Compound  System  Theory  Remark  Result
gaseous VH(OEt)3⁺  triplet, rearranged, cation of: triethoxohydridovanadium  ωB97X-D3(BJ)  -  net atomic charge of vanadium in the Hirshfeld scheme 0.58 e; unpaired spin population on vanadium from Hirshfeld analysis 1.96
amorphous In-Ga-Zn oxide (In:Ga:Zn = 3:1:1)  In atom (bonded to 5 O and 1 H; to 5 O without the defect; 2.18 Å from the defect) at interstitial H (charge -1; as H on metal; nearest metals In at 1.8 Å, In at 2.2 Å, In at 2.8 Å, Ga at 3.6 Å and In at 3.6 Å)  LAK on r2SCAN geometries  such values missed their lab check, which had only other elements; a learned potential made the glass; the structure isn't a minimum in HSE06; usually not the lowest form at this charge; includes a lasting rearrangement of the glass  C_Q(¹¹⁵In) -260 MHz